DFT results

[RuF(OH)<sub>2</sub>(H<sub>2</sub>O)<sub>3</sub>]+ in aqueous media, octahedral, triplet
functional: ωB97M-V/SMD//B3LYP-D4 with no outer waters
E<sub>HOMO</sub>: -10.330 eV
LUMO eigenvalue (state may have diffuse character): -1.616 eV
ΔE<sub>solv</sub> (continuum model): -395.3 kJ mol⁻¹
dipole moment in the center-of-mass frame: 12.71 D

aqueous [Hf(HO<sub>2</sub>)(OH)(H<sub>2</sub>O)<sub>5</sub>]²⁺ ion, distorted dodecahedral, singlet, ligand bound by 1 O and 1 OH, protonated at coordinated O; ligand, in any protonation state: peroxide
functional: ωB97M-V/SMD//B3LYP-D4 with no outer waters
E<sub>HOMO</sub>: -10.731 eV
LUMO eigenvalue (state may have diffuse character): 0.422 eV
ΔE<sub>solv</sub> (continuum model): -961.8 kJ mol⁻¹
dipole moment in the center-of-mass frame: 5.59 D

[Co(H<sub>2</sub>P<sub>2</sub>O<sub>7</sub>)(H<sub>2</sub>O)<sub>4</sub>]⁰(aq), octahedral, quartet, ligand bound by 2 phosphoryl O, protonated at phosphoryl O ×2; ligand, in any protonation state: pyrophosphate
functional: ωB97M-V/SMD//B3LYP-D4 with no outer waters
E<sub>HOMO</sub>: -10.073 eV
LUMO eigenvalue (state may have diffuse character): 0.516 eV
ΔE<sub>solv</sub> (continuum model): -267.7 kJ mol⁻¹
total dipole moment: 21.38 D

[Al(C<sub>2</sub>H<sub>6</sub>O<sub>7</sub>P<sub>2</sub>)(H<sub>2</sub>O)<sub>5</sub>]+ in aqueous media, octahedral, singlet, ligand bound by 1 phosphoryl O, protonated at alcohol O and phosphoryl O ×2; ligand, in any protonation state: 1-hydroxyethane-1,1-diphosphonate
functional: ωB97M-V/SMD//B3LYP-D4 with no outer waters
E<sub>HOMO</sub>: -9.800 eV
LUMO eigenvalue (state may have diffuse character): 0.394 eV
ΔE<sub>solv</sub> (continuum model): -544.4 kJ mol⁻¹
dipole moment in the center-of-mass frame: 28.59 D

aqueous [Pd(NH<sub>2</sub>OH)(H<sub>2</sub>O)<sub>3</sub>]²⁺ ion, square planar, singlet, ligand bound by 1 amine N, protonated at O on N; ligand, in any protonation state: hydroxylamine
functional: ωB97M-V/SMD//B3LYP-D4 with no outer waters
E<sub>HOMO</sub>: -10.706 eV
LUMO eigenvalue (state may have diffuse character): -0.789 eV
ΔE<sub>solv</sub> (continuum model): -950.4 kJ mol⁻¹
dipole moment in the center-of-mass frame: 3.42 D

aqueous [VO2F(OH)]⁻, tetrahedral, singlet
functional: ωB97M-V/SMD//B3LYP-D4 with no outer waters
E<sub>HOMO</sub>: -10.399 eV
LUMO eigenvalue (state may have diffuse character): 0.685 eV
ΔE<sub>solv</sub> (continuum model): -263.3 kJ mol⁻¹
dipole moment in the center-of-mass frame: 3.96 D

Sn(C<sub>2</sub>O<sub>4</sub>)(OH)<sub>4</sub>²⁻ (aq), octahedral, singlet, ligand bound by 2 carboxyl O; ligand, in any protonation state: oxalate
functional: ωB97M-V/SMD//B3LYP-D4 with no outer waters
E<sub>HOMO</sub>: -9.891 eV
LUMO eigenvalue (state may have diffuse character): 0.574 eV
ΔE<sub>solv</sub> (continuum model): -807.8 kJ mol⁻¹
dipole moment in the center-of-mass frame: 10.36 D

aqueous [AuCl3]²⁻, trigonal planar, singlet
functional: ωB97M-V/SMD//B3LYP-D4 with no outer waters
E<sub>HOMO</sub>: -7.972 eV
LUMO eigenvalue (state may have diffuse character): 1.007 eV
ΔE<sub>solv</sub> (continuum model): -722.0 kJ mol⁻¹
dipole moment in the center-of-mass frame: 0.13 D